Simulation summary

Hf2SnGeO8 (I-4m2) was studied in GGA-PBEsol, where its HfGeO4–HfSnO4 mixing energy (I41/amd endmembers as reference) equals 11.19 meV per atom, its G_H equals 65.31 GPa, its E_VRH equals 177.2 GPa, its ω_max(Γ) of the simulation cell equals 866.0 cm⁻¹, its Poisson's ratio ν_H in the Hill approximation equals 0.356 and its polycrystalline longitudinal sound velocity equals 6.172 km s⁻¹.